Calculated properties

compound & space group & system & method & remark & result & observed \\
\hline
VRh2Ga & P4/mmm & (110) surface, 7.9 Å film & PBEsol & - & average DOS within approximately ±0.2 eV of the Fermi level 0.823 states/eV per atom & - \\
Cd5SeTe4 & I-4m2 & neutral selenium on the tellurium site (Se_Te) (site 2 of 2), 30-atom cell, from the pure elements & PBEsol & doubtful: it relaxed to a cell whose proportions differ from the given one's by over 8% & E_f -0.32 eV & - \\
silver mercury aluminum sulfide (AgHg2AlS4) & I-42m & - & HSE06 & - & calculated widest gap in the density of states around E_F 1.574 eV; calculated E_gap (HOMO-LUMO) 1.574 eV & - \\
intermetallic SrLaAgIn(110) surface & F-43m & 5.5 Å film & r²SCAN & - & average DOS within approximately ±0.2 eV of the Fermi level 0.902 states/eV per atom & - \\
cobalt vanadium oxide (Co2V2O7) & C2/m & (110) surface plane, 9.8 Å film & BEEF-vdW & - & average DOS within approximately ±0.2 eV of the Fermi level 0.465 states/eV per atom; spin polarisation in the vicinity of the Fermi level -100 %; largest local magnetic moment (spin contribution) 2.581 Bohr magnetons & - \\
intermetallic Mg4Ag5Zn(110) surface & P4/mmm & 4.6 Å film & PBEsol & - & work function φ 3.90 eV & - \\
uranium technetium carbide (UTcC2) & Pnma & (001) surface plane, 11.0 Å film & r²SCAN & - & average DOS within approximately ±0.2 eV of the Fermi level 1.309 states/eV per atom & - \\
fergusonite LuTaO4 & C2/c & silver substituting for lutetium (Ag_Lu), 25% Ag & HSE06 & - & unit-cell parameter a 6.825 Å; b-axis lattice constant 11.00 Å; lattice parameter c 5.011 Å; doped-site bond distance d_avg, averaged over the 8 nearest neighbours 2.433 Å; ΔV/V (per-atom volumes) 0.817 % & - \\
GeTe2 & C2/c & (001) surface, 20.1 Å film & AM05 & - & valence band maximum below the vacuum level 5.15 eV & - \\
lithium iodide (LiI) & Fm-3m & (110) surface plane, 4.2 Å film & MS-PBEl & - & valence band maximum below the vacuum level 6.50 eV & LiI (Fm-3m): ionisation energy = 7.3 eV (photoemission threshold) \\
intermetallic Ta3Rh & Pm-3n & neutral tantalum on the rhodium site (Ta_Rh), 32-atom cell & PBEsol & - & average DOS within approximately ±0.4 eV of the Fermi level 0.680 states/eV per atom & - \\
intermetallic Pd2In(001) surface & Pnma & 4.1 Å film & PBEsol & - & work function φ 4.52 eV & - \\